DFT results

Task: estimate the r2SCAN+rVV10 result for the etch step (*CH2)2(*O)SiF + H(g) → (*CH2)(*O)SiF• + *CH3 (H• breaking the Si-C back bond, from the C side; CH2 in place of two of the site's O neighbours) on hydroxylated low-cristobalite SiO2(101) with 4.9 non-geminal silanols per nm² (surface unit cell of 1.63 nm²) (remark: this method missed its lab check on barriers; semilocal DFT tends to lower or remove radicals' barriers).
Answer: energy barrier from the adsorbed state 1.16 eV, transition state energy with respect to the separated reactants 1.08 eV and Ea,overall (largest rise from any state to a later one) 1.16 eV

Q: What does HSE06 on r2SCAN geometries give for an O atom (bonded to 2 In and 1 Zn; 2.42 Å from the defect) at an O vacancy (charge +2; the missing O was bonded to 1 In, 1 Ga and 1 Zn; nearest metals In at 2.2 Å, Zn at 2.2 Å, Ga at 2.8 Å, Zn at 3.1 Å and In at 3.5 Å) in low-density amorphous structure of InGaZnO4 at 5.24 grams per cubic centimetre (remark: such values missed their lab check; a learned potential made the glass; includes a lasting rearrangement of the glass)?
A: The ¹⁷O quadrupolar coupling constant C_Q is -5.55 MHz.